An In atom (neighbours O at 2.02, 2.03, 2.05, 2.21 and 2.44 Å; nearest metal Ga at 3.14 Å; 4.86 Å from the defect) at an O vacancy (charge +1; the missing O was bonded to 2 In and 2 Ga; nearest metals Ga at 1.9 Å, In at 2.1 Å, Ga at 2.5 Å, In at 2.6 Å and Ga at 3.4 Å) in low-density non-crystalline InGaZnO4 (mass density 5.53 g/cm³) was studied in LAK on r2SCAN geometries (remark: not checked against measurements; a learned potential made the glass; the isotropic part lacks core polarization; this form is never the stable one in HSE06), where its a_iso(¹¹⁵In) equals 121 MHz, its ¹¹⁵In A-tensor principal value (smallest by absolute value) equals 117 MHz, its second-strongest principal hyperfine coupling to the indium-115 nucleus equals 117 MHz and its principal ¹¹⁵In hyperfine coupling constant of greatest magnitude equals 127 MHz. Within transition-state theory with Eckart tunneling on PW6B95-D3(BJ)//ωB97X-D3(BJ), the gas-phase reaction Ru(dmbd)(CO)2 + cyclo[NHSiH2NHSiH2] → RuH(cyclo[NSiH2NHSiH2])(dmbd)(CO)2 (second reactant: a molecular model of a silazane ring of two Si; surface modeled: silicon nitride; dmbd: 2,3-dimethylbutadiene) (remark: not checked against measurements; the pair has a much lower bound form, so the molecule may stay on the site instead; a structure keeps a stray imaginary mode; part of the path wasn't followed, so the barrier may be higher) is found to have a log₁₀ of the rate coefficient in cm³ molecule⁻¹ s⁻¹ at 100 °C in the high-pressure limit of -25.1, a log₁₀ of the rate coefficient in cm³ molecule⁻¹ s⁻¹ at 200 °C in the high-pressure limit of -23.1, a log₁₀ of the rate coefficient in cm³ molecule⁻¹ s⁻¹ at 300 °C in the high-pressure limit of -21.8 and a log₁₀ of the rate coefficient in cm³ molecule⁻¹ s⁻¹ at 400 °C in the high-pressure limit of -20.8. An ordered monolayer of the thiol C12H26S (R-SH → RS* + ½ H2, R = dodecyl) on clean Cu(100) single-crystal surface (3.94 molecules per nm², 1 per cell) was studied in optB88-vdW on rev-vdW-DF2 geometries (remark: this kind of calculation missed its lab check; without the metal adatoms that real thiolates bind; such changes were mostly too negative; noisy by about 0.05 eV), where its work function shift relative to the uncoated surface equals -1.46 eV. Within r2SCAN on r2SCAN+rVV10 geometries, a C atom (in CH3; bonded to 3 H, and to 3 Rh of the surface) of reacted GaMe3 (split into CH3Ga (on Rh) and 2 × CH3 (on Rh)) on bare Rh(111) (coverage 1.01 per nm²) (remark: other products may be lower) is found to have a ground-state Bader charge of C of -0.38 e, a C Bader charge (core-hole state, incl. hole charge) of -1.16 e and a Bader electron gain ΔN of the adsorbate in response to core ionization (overestimates the transferred charge) of 0.75. A Co-on-Al substitution in zinc blende AlAs (F-43m, No. 216) (net spin 2 μB at charge 0 and 3 μB at charge -1) was studied in r2SCAN meta-GGA (remark: this method missed its lab check), where its trap level E_t − E_v (0/1-) equals 0.30 eV and its trap depth E_c − E_t (0/1-) equals 1.51 eV. Within r2SCAN on r2SCAN+rVV10 geometries, a C atom (bonded to 3 H and O; one of 3 alike) of gaseous trimethoxoaluminium (Al(OMe)3) (isolated molecule) is found to have a ground-state Bader charge of C of 0.53 e and a C Bader charge (core-hole state, incl. hole charge) of -0.54 e. The reaction O-H* + SiPh(OMe)3 → O-SiPh(OMe)2* + MeOH (SiPh(OMe)3 = trimethoxy(phenyl)silane) on amorphous HfO2 surface with an OH density of 6.7 nm⁻² (1.19 nm² cell, gas at 10 Pa) was studied in transition-state theory on ωB97M-V//r2SCAN+rVV10 (remark: r2SCAN+rVV10 missed its lab check on sticking probabilities; one patch of a glass that a learned potential made; the saddle covers only part of the step), where its log10 of the reverse rate constant in s⁻¹ at 250 °C equals 7.9 and its log10 of the reaction probability per surface collision at 250 °C equals -0.2. Within LAK ΔSCF on r2SCAN geometries, a Zn atom (neighbours O at 1.91, 1.93, 1.98 and 2.03 Å; nearest metal In at 3.05 Å; 2.22 Å from the defect) at interstitial H (charge +1; as a hydroxyl; nearest metals Zn at 2.2 Å, In at 2.6 Å, In at 2.7 Å, In at 2.8 Å and In at 2.9 Å) in a-InGaZnO (In:Ga:Zn = 10:1:1) (remark: not checked against measurements; a learned potential made the glass; without the cell's charged background, about 0.2 eV higher per unit of positive charge) is found to have a Zn 2p core-level shift (CLS) from the mean Zn binding energy in the pristine film of 0.14 eV. Within r2SCAN + Boltzmann transport with a constant mean free path, YZn3 (Pnma) (r2SCAN structure, axes b < a < c) (remark: not checked against measurements) is found to have a transverse orbital magnetoresistance Δρ/ρ at Bλ = 100 T nm (averaged over three axes) of 2.3 %, a transverse orbital magnetoresistance Δρ/ρ at Bλ = 1000 T nm (averaged over three axes) of 52 %, a longitudinal orbital MR (three-axis average, field × mean free path = 100 T nm) of 0.78 % and a longitudinal orbital MR (three-axis average, field × mean free path = 1000 T nm) of 14 %. Within r2SCAN meta-GGA, Pca2₁ ZrO2 ((001) film at -3% biaxial strain, single domain, axis 1 the long one and 3 along the polarization as counted from fluorite) (remark: not checked against measurements; functionals disagree widely) is found to have a clamped-film piezoelectric coefficient d33,f along the film normal of -0.84 pm/V. CH3* on Al-terminated Al3Ta(110) was studied in detailed balance with unit sticking on optB88-vdW//rev-vdW-DF2 (remark: the same calculation in rev-vdW-DF2 missed its lab check on binding energies), where its log10 of the desorption rate constant in s⁻¹ at 200 °C equals -6.3, its log10 of the desorption rate constant in s⁻¹ at 300 °C equals -2.6 and its log10 of the desorption rate constant in s⁻¹ at 400 °C equals 0.0. Within ωB97M-V/SMD//B3LYP-D4 with no outer waters and a literature proton hydration energy, the aqueous half-reaction [MoO2F2(OH)]⁻ + H2O + e⁻ ⇌ [MoOF2(OH)3]²⁻ (remark: this method missed its lab check; the method's mean absolute error on like measurements is 0.49 V) is found to have a standard electrode potential vs SHE of -0.47 V. the gas-phase dissociation NEtMe2 → (CH3)2NCHCH3 + H (parent molecule: ethyldimethylamine) was studied in B2GP-PLYP-D3(BJ)//ωB97X-D3(BJ) (remark: not checked against measurements), where its 0 K bond dissociation energy equals 3.78 eV. the second intermediate in the aqueous cleavage of the Sn-O bond of Sn(CH3)(OH)2-OSn(OH)2CH3 (a cluster model of a tin-oxo resist) by H2O2 (keeping its O-O bond) (3 further explicit waters, etchant at 1 mol/L, a path on which the metal first binds the new group; at this point: with the bond whole and a new group other than water on the metal) was studied in ωB97M-V/SMD//B3LYP-D4, where its Sn–O(leaving group) Wiberg bond index equals 0.44, its IAO-derived charge of the tin center equals 1.84 e and its charge of the departing O atom in the intrinsic atomic orbital basis equals -0.85 e. Within transition-state theory on optB88-vdW//r2SCAN+rVV10, the reaction CoCp(CO)2 → C7H4CoO2* + H* (by C-H scission; CoCp(CO)2 = dicarbonyl(cyclopentadienyl)cobalt) on clean (110) facet of W (1.13 nm² cell, gas at 10 Pa) (remark: r2SCAN+rVV10 missed its lab check on sticking probabilities; assumes that the H is carried off; the adsorbed molecule has a nearly broken bond; with estimated vibrations) is found to have a log10 of the net rate per site in s⁻¹ at 150 °C, ignoring competing reactions of 1.2, a log10 of the net rate per site in s⁻¹ at 250 °C, ignoring competing reactions of 3.5, a log10 of the net rate per site in s⁻¹ at 350 °C, ignoring competing reactions of 4.2 and a log10 of the net rate per site in s⁻¹ at 450 °C, ignoring competing reactions of 4.2. Within ωB97M-V//ωB97X-D3(BJ), the Cl⁻ + SiCl2(SH)⁺ ion-pair channel of gas-phase SiCl3(SH) under electron impact (remark: not checked against measurements) is found to have a 0 K thermochemical limit for the reaction of 8.40 eV. The band of the antisymmetric deformation of SiH3 bonded to Si (2 modes per cell) at the reacting site before the step Si2H5* → SiH* + SiH4(g) (at two bonded surface atoms (Si-Si2H5 and Si-H)) on otherwise hydrogen-terminated Si(110) surface (1.3 nm² cell) was studied in rev-vdW-DF2 (remark: not checked against measurements), where its out-of-plane IR intensity per cell equals 34 km/mol. Within HSE06 hybrid DFT, As at a substitutional site in diamond (C) (charge 0, spin 1/2, about C3v symmetry, nucleus: C with 4 C at 1.54 Å, 4.64 Å from the atom with the most spin, mean of 3 alike) (remark: the cell is far too small for this state) is found to have a principal ¹³C hyperfine coupling constant of smallest magnitude of 30.9 MHz, a principal ¹³C hyperfine coupling constant of intermediate magnitude of 31.0 MHz, a largest-magnitude principal value of the ¹³C hyperfine tensor of 31.6 MHz and a core-polarization contribution to the ¹³C isotropic hyperfine coupling constant of 0.85 MHz. Within rev-vdW-DF2, SiCl3CH3 on Si-terminated MnP-type RhSi(011), axes b < a < c is found to have a ΔZPE_ads of 0.01 eV, an adsorbate net charge from Bader charge analysis of -0.03 e, an adsorption-induced work function change at a coverage of one adsorbate per 1.58 nm² of -0.10 eV and a highest unscaled harmonic adsorbate frequency ω_max of 3034 cm^-1. An isolated 0.68 nm thick (110) slab of tetragonal MoSi2 (I4/mmm, No. 139) (3 atomic layers, with 5.6 N atoms/nm² adsorbed in an ordered layer on the top face) was studied in r2SCAN meta-GGA, where its DOS(E_F) normalised by the number of atoms in the conductor equals 0.335 states/(eV atom). Within LDA + Kubo-Greenwood on PBEsol geometries, randomly placed Si vacancies in Cr3Si (Pm-3n) (6.2 per 100 lattice sites, or 25% of the Si sites, atoms at rest, averaged over directions) (remark: not checked against measurements; the extrapolation to zero broadening is over 20% unsure) is found to have a ρ_0 of 49.9 μΩ-cm and a ratio of residual resistivity ρ_0 to defect content of 8.0 μΩ cm per % of sites. Within ωB97M-V//r2SCAN+rVV10, a full inhibitor layer of (dimethylamino)dimethyl(octyl)silane (bound by SiMe2(nOct)(NMe2) + H* → SiC10H23* + C2H7N) on amorphous Al2O3 with 7.2 OH per nm² (1.11 nm² cell, 2.7 molecules per nm²) (remark: r2SCAN+rVV10 missed its lab check on layers' densities and losses; one patch of a glass that a learned potential made; the slab has a lower form) is found to have a mean energy of reaction per molecule of -1.49 eV and a ΔE_rxn for re-adsorbing the most weakly bound molecule of -1.47 eV. the splitting of surface-bound Al(C2H5)2(acac) into Al(C2H5)2 and acac adsorbates on the CoAl(110) surface terminated by aluminum and cobalt (acac: acetylacetonate) was studied in harmonic transition-state theory on rev-vdW-DF2 (remark: this method missed its lab check on barriers; the program warned about an electronic state; DFT didn't follow the whole path), where its log10 k_f(200 °C) in s⁻¹ equals 3.1, its log10 k_f(300 °C) in s⁻¹ equals 4.8, its log10 k_f(400 °C) in s⁻¹ equals 6.1, its log10 of the site-normalized backward rate constant in s⁻¹ at unit coverages, 300 °C equals 7.1 and its log10 of the probability of reaction per surface impingement from the gas at 300 °C equals -0.1. B on Ga's site next to interstitial N in wurtzite GaN (P63mc) (in its lowest form at each charge) was studied in HSE06 hybrid DFT (remark: not checked against measurements), where its defect level E(0/-1) − E_v, hydrostatic strain with ΔV/V₀ = -1.5% equals 2.489 eV, its defect level E(0/-1) − E_v, hydrostatic strain with ΔV/V₀ = +1.5% equals 2.467 eV, its CTL (0/-1) referenced to the valence band edge, -2% in-plane biaxial strain on (001) equals 2.446 eV, its CTL (0/-1) referenced to the valence band edge, +2% in-plane biaxial strain on (001) equals 2.342 eV, its ε(0/-1) − E_VBM for the lowest-energy orientation under [100] uniaxial stress at -1% strain equals 2.426 eV and its ε(0/-1) − E_VBM for the lowest-energy orientation under [100] uniaxial stress at +1% strain equals 2.437 eV.